Calculated properties

Compound	Case	Functional	Remark	Result
a-HfO2 (6.7 OH/nm²)	reaction O-H* + Hf(NMe2)4 → O-Hf(NMe2)3* + HNMe2 (Hf(NMe2)4 = tetrakis(dimethylamido)hafnium) at a full inhibitor layer of p-toluidine (bound by toluidine + OH* → C7H8N* + H2O; 4.2 per nm²), less one molecule per cell,, simulation cell cross-section 1.19 nm²	r2SCAN+rVV10	not checked against measurements; one patch of a glass that a learned potential made	reaction energy from the separated reactants to the separated products -0.01 eV
bare Ru(0001)	reaction CoCp2 → C10H9Co* + H* (by C-H scission; CoCp2 = bis(cyclopentadienyl)cobalt) at a full inhibitor layer of butanethiol (bound by BuSH → C4H9S* + ½ H2; 5.7 per nm²), less one molecule per cell,, 1.57 nm² cell	r2SCAN+rVV10	not checked against measurements; the inhibitors move aside, over an unknown barrier	ETS relative to the separated reactants 0.34 eV; activation barrier relative to the adsorbed state 0.87 eV; change in transition-state energy on inhibition, inhibited minus uninhibited, most favourable site on each surface 1.95 eV; energy change of reaction from isolated reactants to adsorbed products -0.52 eV
Cl(0.5 ML, fourfold hollow)/Cu(100) in a c(2×2) structure	reaction Cl* + MoO2Cl2 → MoO2Cl3* (bound by one of its O in the place of that Cl), simulation cell cross-section 1.01 nm²	rev-vdW-DF2//r2SCAN+rVV10	not checked against measurements; the product is barely a minimum	energy change of reaction from isolated reactants to adsorbed products 0.50 eV
amorphous SiO2 with 4.1 OH per nm²	reaction O-H* + GaMe3 → O-GaMe2* + CH4 (GaMe3 = trimethylgallium) at a full inhibitor layer of (dimethylamino)trimethylsilane (bound by SiMe3(NMe2) + H* → SiC3H9* + C2H7N; 2.8 per nm²), less one molecule per cell,, 1.45 nm² cell	r2SCAN+rVV10	one patch of a glass that a learned potential made; the slab has a lower form	TS bond length of the reacting H–C pair 1.48 Å; TS bond length of the reacting Ga–O pair 2.12 Å; TS bond length of the reacting O–H pair 1.16 Å; TS bond length of the reacting Ga–C pair 2.20 Å
pristine TiN(100)	reaction MoO2Cl2 → MoO2Cl* + Cl* at a full inhibitor layer of isopropanol (bound by iPrOH → C3H7O* + ½ H2; 5.0 per nm²), 1.78 nm² surface unit cell, gas-phase pressure of 10 Pa	transition-state theory on r2SCAN+rVV10	not checked against measurements; from a constrained structure, not a true saddle; its electronic state is in doubt; the adsorbed precursor is ionized, so this holds only at about one per cell; the product can fall back, so it assumes a further step that takes 1 s; the top may be a constrained point on the way into the layer; with estimated vibrations	log10(r_net / s⁻¹) per site at 250 °C, competing reactions neglected -5.1; log10(r_net / s⁻¹) per site at 400 °C, competing reactions neglected -7.2; log10(r_net / s⁻¹) per site at 550 °C, competing reactions neglected -8.4
bare W(110)	reaction [C6H6N]* + Ta(NMe2)5 → NMe2* + [C6H6N]Ta(NMe2)4* (Ta(NMe2)5 = pentakis(dimethylamido)tantalum) at a full inhibitor layer of aniline (bound by aniline → C6H6N* + ½ H2; 2.7 per nm²), less one molecule per cell,, 1.48 nm² cell, gas at 10 Pa	transition-state theory on r2SCAN+rVV10	not checked against measurements; from a constrained structure, not a true saddle; with estimated vibrations	log10(r_net / s⁻¹) per site at 150 °C, competing reactions neglected -15.5; log10(r_net / s⁻¹) per site at 250 °C, competing reactions neglected -13.8; log10(r_net / s⁻¹) per site at 350 °C, competing reactions neglected -12.6
clean rhodium (111) surface	reaction Hf(NMe2)4 → C8H23HfN4* + H* (by C-H scission; Hf(NMe2)4 = tetrakis(dimethylamido)hafnium) at a full inhibitor layer of butanethiol (bound by BuSH → C4H9S* + ½ H2; 7.0 per nm²), less one molecule per cell,, 0.99 nm² surface unit cell, gas-phase pressure of 10 Pa	transition-state theory on optB88-vdW//r2SCAN+rVV10	not checked against measurements; a surface atom is drawn up, over an unknown barrier; from a constrained structure, not a true saddle; its electronic state is in doubt; r2SCAN+rVV10's magnetism here may be an artefact; the final products' energy is unknown; the reference layer relaxed to a lower form; with estimated vibrations	log10(r_net / s⁻¹) per site at 150 °C, competing reactions neglected -45.2; log10(r_net / s⁻¹) per site at 250 °C, competing reactions neglected -37.9; log10(r_net / s⁻¹) per site at 350 °C, competing reactions neglected -32.9
amorphous Al2O3 with 7.2 OH per nm²	WF6 adsorbed on a full inhibitor layer of (dimethylamino)trimethylsilane (bound by SiMe3(NMe2) + H* → SiC3H9* + C2H7N; 2.7 per nm²), 1.11 nm² cell	transition-state theory on HSE06-D3(BJ)//r2SCAN+rVV10	not checked against measurements; one patch of a glass that a learned potential made; the slab has a lower form; with estimated vibrations	kB T² d ln k_des/dT for molecular desorption at 400 °C 0.31 eV; base-10 logarithm of the rate constant for desorption of the intact molecule in s⁻¹ at 250 °C 12.4; base-10 logarithm of the rate constant for desorption of the intact molecule in s⁻¹ at 400 °C 13.1
amorphous Si3N4 with surface densities of 4.3 NH2 and 4.3 NH per nm²	reaction N-H* + Hf(NMe2)4 → N-Hf(NMe2)3* + HNMe2 (Hf(NMe2)4 = tetrakis(dimethylamido)hafnium) at a full inhibitor layer of octylphosphonic acid (bound by OctPO3H2 + NH2* → PC8H18O3* + NH3; 4.3 per nm²), 1.16 nm² surface unit cell, gas-phase pressure of 10 Pa	transition-state theory on optB88-vdW//r2SCAN+rVV10	not checked against measurements; from a constrained structure, not a true saddle; its edge-sharing tetrahedra may be unusually reactive; one patch of a glass that a learned potential made; other bonds change too; the slab has a lower form; with estimated vibrations	decadic logarithm of the rate coefficient in s⁻¹ for reaction out of the adsorbed state at 250 °C -114.5